Computed values

r²SCAN gives Ba3In2MoO9 (P-3m1) an average Bader volume of Ba of 22.3 Å³, an average Bader volume of In of 11.1 Å³, an average Bader volume of Mo of 8.4 Å³ and an average Bader volume of O of 13.2 Å³.
r2SCAN+rVV10 gives Cs2SbH (Pnma) an average Bader volume of Cs of 44.9 Å³, an average Bader volume of Sb of 63.8 Å³ and an average Bader volume of H of 12.5 Å³.
r²SCAN predicts that MgSrGe (Pnma) has an average Bader volume of Sr of 20.9 Å³, an average Bader volume of Mg of 8.6 Å³ and an average Bader volume of Ge of 47.9 Å³.
r²SCAN gives RhMnS₄ (P2₁/c) an average Bader volume of Mn of 9.2 Å³, an average Bader volume of Rh of 13.8 Å³ and an average Bader volume of S of 15.6 Å³.